Simulation summary

BLYP run on VB3 (001) (C2/m), film 16.5 angstroms in thickness finished: WF = 4.1 eV
DFT-PBEsol run on IrNb, film, in (101) orientation,, ~9 Å thick, outermost Nb replaced by Mn finished: WF = 4.6 eV
DFT-PBEsol run on AlIr2W (110) (P4/mmm), film 8.0 angstroms in thickness finished: WF = 4.9 eV
HSEsol run on Pd5Fe3 (110) (P4/mmm), film 7.6 angstroms in thickness finished: WF = 4.6 eV
DFT-HSE06 run on CrMo3 (110) (P4/mmm), film 6.5 angstroms in thickness finished: WF = 4.8 eV
DFT (LDA) run on InPd2 (010) (Pnma), film 10.4 angstroms in thickness finished: WF = 4.9 eV
DFT (LDA) run on CrMo (010) (Cmmm), film 6.4 angstroms in thickness (remark: doubtful) finished: WF = 4.7 eV
DFT-r2SCAN run on Al4Pu (100) (Imma), film 4.4 angstroms in thickness (remark: not the ground state) finished: WF = 3.6 eV
DFT (LDA) run on BaAu2InSn, (100) film, about 9 Å thick, with Pt for the outermost Au finished: WF = 3.5 eV
DFT-r2SCAN run on Ga2Ni4La3 (010) (C2/m), film 6.3 angstroms in thickness finished: WF = 2.9 eV
DFT-r2SCAN run on GaSF, Br_{S} defect in a sheet, site fraction 1/12 (remark: doubtful) finished: WF = 3.0 eV
BEEF-vdW run on NbTi2Si6 (001) (C222), film 19.7 angstroms in thickness finished: WF = 4.1 eV
DFT-r2SCAN run on Mo5W4Zr (101) (P4/mmm), film 12.4 angstroms in thickness finished: WF = 4.0 eV
DFT-HSE06 run on CrWV3 (110) (C2/m), film 8.7 angstroms in thickness finished: WF = 3.7 eV
HSE12s run on Hf6AgSb2 (P-62m), (10-10) surface, 20.0 Å film finished: WF = 4.0 eV
DFT-PBEsol run on ZrKTe2, film, in (11-20) orientation,, film thickness ~8 Å, plane indexed on the ordered lattice, Rb replacing the outermost K atoms finished: WF = 3.2 eV